DFT results

According to r²SCAN, La2Sc2O4SeS (Amm2) (remark: doubtful: the cell and its end members may not have kept one structure) has an enthalpy of mixing ΔH_mix from the Cmcm end members LaScO2Se and LaScO2S of 2.669 meV/atom.